Computed values

Q: What does r²SCAN give for cubic rubidium hexafluoroantimonate (RbSbF6) [Fm-3m] (at the lattice parameters of CsSbF6)?
A: The calculated band-gap energy is 6.4 eV.

Q: What does HSE give for Pd8Ag [I4/mmm]?
A: The ΔEf is 0.0 eV atom⁻¹.

Task: estimate the GGA-PBEsol result for tetragonal iridium tungsten oxide (IrWO4) [I41md].
Answer: ΔEf -1.4 eV atom⁻¹

Q: What does r²SCAN give for orthorhombic Hf-Zr-Pd compound HfZrPd4 [Cmmm]?
A: The calculated band-gap energy is 0.0 eV.

Task: estimate the GGA-PBEsol result for tetragonal lanthanum rhodium zinc boride (LaRh2Zn2B) [P4/mmm].
Answer: density of states within about 0.2 eV of the Fermi energy 0.327 states/eV per atom, VRH shear modulus G 83.80 GPa, modulus of elasticity (Hill average) 209.5 GPa, elastic stiffness constant C11 317.3 GPa, elastic stiffness constant C12 81.68 GPa and elastic stiffness constant C13 65.00 GPa

Q: What does GGA-PBEsol give for rhombohedral Hg5S2Se2Te [R3m]?
A: The ΔEf is -0.2 eV atom⁻¹.

Task: estimate the GGA-PBEsol result for SbRuO3 [R3c].
Answer: ΔEf -0.9 eV atom⁻¹

Q: What does MACE-MPA-0+D3(BJ) (machine-learned potential) give for tetragonal Ga4GeAs2Se [I-42m]?
A: The atomic volume is 23 Å3/atom.

Task: estimate the CHGNet 0.3.0 (machine-learned potential) result for tetragonal YC2 [I4/mmm] (+1% uniaxial strain along [110]) (remark: without LO-TO splitting).
Answer: top zone-centre optical mode 1642 cm⁻¹

Q: What does PET-OMAD-S (machine-learned potential) give for monoclinic GeSnO4 [P2/c] (remark: without LO-TO splitting)?
A: The top zone-centre optical mode is 749 cm⁻¹.

Task: estimate the MACE-MPA-0 (machine-learned potential) result for orthorhombic SnSi2O6 [Ima2].
Answer: atomic volume 16 Å3/atom

Q: What does GGA-PBEsol give for Ga5P2As2Sb [Imm2]?
A: The average electron effective mass is 0.04 mₑ.

Task: estimate the SevenNet-0 (machine-learned potential) result for InAsO4 [I-4].
Answer: VRH shear modulus G 7.14 GPa, modulus of elasticity (Hill average) 17.58 GPa, elastic stiffness constant C11 25.09 GPa, elastic stiffness constant C12 -4.82 GPa, elastic stiffness constant C13 11.34 GPa and elastic stiffness constant C33 20.88 GPa

Task: estimate the PET-OMAD-S (machine-learned potential) result for monoclinic copper mercury indium sulfide (Cu2HgIn2S5) [Cm].
Answer: atomic volume 22 Å3/atom

Task: estimate the GGA-PBEsol result for rhombohedral Ba-Ca compound BaCa [R-3m].
Answer: atomic volume 48 Å3/atom

Task: estimate the PBEsol+DMFT result for hexagonal cobalt aluminide (CoAl) [P6/mmm].
Answer: largest lasting magnetic moment of any d shell in the paramagnetic regime 0.514 Bohr magnetons, largest instantaneous d-electron local moment 1.440 Bohr magnetons and effective mass enhancement 1.825